DFT results

compound  space group  system  theory  remark  impurity–vacancy binding energy (positive if attractive) [eV]
trigonal ditantalum nitride  No. 162  vacancy-assisted gallium migration, occupying the Ta lattice site, associated with a missing Ta atom  PBEsol on r2SCAN geometries  not checked against measurements  0.56
RuAl  Pm-3m  Os migration by the vacancy mechanism, on Ru's site, paired with a vacancy of Ru  PBEsol on r2SCAN geometries  not checked against measurements  0.00
Ta2AlC  P63/mmc  Ge migration by the vacancy mechanism, on Al's site, paired with a vacancy of Al  RPBE on r2SCAN geometries  not checked against measurements  0.22
cubic hafnium mononitride  No. 225  vacancy-assisted indium migration, occupying the Hf lattice site, associated with a missing Hf atom  DFT (r2SCAN)  not checked against measurements  0.15
cubic trinickel silicide  No. 221  vacancy-assisted silver migration, occupying the Ni lattice site, associated with a missing Ni atom  PBEsol on r2SCAN geometries  not checked against measurements  0.34
cubic ruthenium monosilicide  No. 221  vacancy-assisted iridium migration, occupying the Si lattice site, associated with a missing Si atom  optB86b-vdW on r2SCAN geometries  not checked against measurements  0.15
orthorhombic nickel monosilicide  No. 62  vacancy-assisted lanthanum migration, Si sublattice, paired with V_Si, lattice parameters b < a < c  PBEsol on r2SCAN geometries  not checked against measurements; may not be converged with the cell's size; the host rearranges differently round the pair and the lone vacancy  2.05
tetragonal iridium dioxide  No. 136  vacancy-assisted sodium migration, occupying the Ir lattice site, associated with a missing Ir atom  RPBE on r2SCAN geometries  not checked against measurements; a structure wasn't relaxed in its final electronic state  0.05